Calculations on a bilayer of WSSe (S-W-Se from the bottom) on MoSSe (S-Mo-Se from the bottom) midway between AbA BcB and AbA CaC stacking (bottom-up stacking notation, uppercase anions, strained into a commensurate 1×1 cell) with rev-vdW-DF2 (remark: not checked against measurements; sensitive to the choice of valence shells) yield a stacking energy relative to AbA BcB of 19.29 meV per unit cell and a vertical separation between the closest atomic planes of neighboring layers of 3.224 Å.
With HSE06 on r2SCAN+rVV10 geometries, we obtain for rock-salt AlN doped with 2.08 at.% B (cation basis) (fully relaxed Al47BN48 supercell, one special quasi-random structure) (remark: not checked against measurements) a VBO vs. wurtzite phase, anion-site alignment of 0.89 eV and a shift of the conduction band minimum from its wurtzite-phase value, referenced to the anions of 0.17 eV.
With PBE0-D3(BJ)//ωB97X-D3(BJ), we obtain for dissociative ionization of gaseous FCN into CF + N⁺ + 2 e⁻ by electron impact (parent molecule: cyanogen fluoride) a minimum energy thermochemically required for the reaction at 0 K of 21.97 eV.
Calculations on dissociation of adsorbed SiHI3 into SiHI2* and I* on Si-terminated NiSi2(111) with harmonic transition-state theory on r2SCAN+rVV10//rev-vdW-DF2 (remark: the same calculation in rev-vdW-DF2 missed its lab check on barriers; the saddle is mainly another motion than the bond's breaking) yield a log10 k_fwd (s⁻¹) at 200 °C of 8.9, a log10 k_fwd (s⁻¹) at 300 °C of 9.6, a log10 k_fwd (s⁻¹) at 400 °C of 10.1, a log₁₀(k_−1/s⁻¹), reverse step, per site with θ = 1 for each reacting adsorbate, T = 300 °C of -2.0 and a log10 of the probability of reaction per surface impingement from the gas at 300 °C of -2.2.
Calculations on an O atom (of a hydroxyl; neighbours Zn at 1.95 Å (which has 4 O), Zn at 1.98 Å (4 O), In at 2.28 Å (4 O); H at 1.030 Å; 1.03 Å from the defect) at interstitial H (charge -1; as a hydroxyl; nearest metals Zn at 2.3 Å, Zn at 2.3 Å, Zn at 2.4 Å, Zn at 2.5 Å and Zn at 2.7 Å) in amorphous In-Zn-O with In:Zn = 1:3 with HSE06 ΔSCF on r2SCAN geometries (remark: a learned potential made the glass; it may ionize in a larger cell; metals trap two of the electrons, and in HSE06 such forms are almost never as stable as charge +1; includes a lasting rearrangement of the glass; without the cell's charged background, about 0.2 eV higher per unit of positive charge) yield a core-electron binding energy shift ΔCEBE of O 1s from the O mean in the defect-free film of 0.54 eV.
Calculations on the conversion of adsorbed NH3 and adsorbed iodine into adsorbed NH2 and adsorbed HI on N/Ti-terminated TiN(100) with RPBE//rev-vdW-DF2 (remark: a lower minimum lies just before the saddle) yield an activation energy relative to the separately adsorbed reactants of 2.04 eV.
With binary-encounter-Bethe (BEB) theory on Hartree-Fock orbitals with an ωB97M-V threshold, we obtain for gaseous YH2(OH) (name: dihydrido(hydroxo)yttrium) (remark: not checked against measurements; Hartree-Fock's electronic state may differ from DFT's) an electron-impact ionization rate constant (Maxwellian EEDF, Te = 2 eV) of 4.4e-16 m³/s, an electron-impact ionization rate constant (Maxwellian EEDF, Te = 3 eV) of 2.9e-15 m³/s, an electron-impact ionization rate constant (Maxwellian EEDF, Te = 5 eV) of 1.6e-14 m³/s and an electron-impact ionization rate constant (Maxwellian EEDF, Te = 10 eV) of 6.5e-14 m³/s.
With r2SCAN+rVV10, we obtain for a polar tetragonal (P4mm) KNbO3(001) slab between the (001) faces of two short-circuited palladium electrodes (17 cation planes thick, ending in KO, fcc Pd strained to fit the film, abrupt single-domain model, at the interface that the polarization points away from) (remark: not checked against measurements) a number of contacts from film O to electrode Pd, normalized by interface area of 6.3 per nm², a minimum d(O–Pd) across the interface (film O, electrode Pd) of 1.98 Å, a mean contact distance d(O_film–Pd_electrode) of 1.98 Å, a number of contacts from film K to electrode Pd, normalized by interface area of 31.7 per nm², a minimum d(K–Pd) across the interface (film K, electrode Pd) of 2.72 Å and a mean contact distance d(K_film–Pd_electrode) of 3.45 Å.